With scalar-relativistic r2SCAN, we obtain for an isolated Mg⁰–Nb⁰ atom pair (lowest electronic state found, relative to the separated-atom limit) (remark: not checked against measurements) an E_int at R = 0.2 Å of 9233.8 eV, an E_int at R = 0.25 Å of 5704.4 eV, an E_int at R = 0.3 Å of 3714.3 eV, an E_int at R = 0.35 Å of 2546.2 eV, an E_int at R = 0.4 Å of 1825.1 eV and an E_int at R = 0.45 Å of 1346.7 eV.
With scalar-relativistic LDA, we obtain for an isolated pair of neutral Fe and In atoms (lowest electronic state found, relative to the separate atoms) (remark: not checked against measurements) an E_int at R = 0.3 Å of 8089.8 eV, an E_int at R = 0.35 Å of 5445.5 eV, an E_int at R = 0.4 Å of 3794.4 eV, an E_int at R = 0.45 Å of 2735.5 eV, an E_int at R = 0.5 Å of 2001.0 eV and an E_int at R = 0.6 Å of 1058.5 eV.
Calculations on an isolated Be⁰–W⁰ atom pair (lowest electronic state found, relative to the separated-atom limit) with scalar-relativistic Hartree-Fock (remark: not checked against measurements) yield an E_int at R = 0.45 Å of 653.3 eV, an E_int at R = 0.5 Å of 477.9 eV and an E_int at R = 0.6 Å of 271.4 eV.
With scalar-relativistic LDA, we obtain for an isolated Be⁰–Xe⁰ atom pair (lowest electronic state found, relative to the separated-atom limit) (remark: not checked against measurements) an E_int at R = 0.9 Å of 83.54 eV, an E_int at R = 1 Å of 58.41 eV, an E_int at R = 1.1 Å of 41.07 eV, an E_int at R = 1.2 Å of 28.82 eV, an E_int at R = 1.3 Å of 20.17 eV and an E_int at R = 1.4 Å of 14.12 eV.